SrPo(0 0 1) surface (space group Fm-3m), 13.5 Å thick film
functional: DFT (PBEsol)
ionization energy: 4.41 eV

SnGe2SiSe8 (space group P2), In_Ge center (site 2 of 2), site fraction 1/8
functional: BEEF-vdW
remark: doubtful: it includes the strain energy of another functional's geometry
substitution energy: 0.42 eV

TaRh3, slab cut parallel to the (111) plane, ca. 11 Å thick, outermost rhodium exchanged for zinc
functional: r2SCAN meta-GGA
calculated band gap: 0.00 eV

Mn3Ni(1 0 0) surface (space group I4/mmm), 7.0 Å thick film
functional: MEAM (force field)
surface energy: 1.72 J/m2